Ti₉Hf₃Na₄N₁₆ (space group Pm)
functional: DFT (r2SCAN)
shear elastic modulus: 111 GPa
Young's modulus: 275 GPa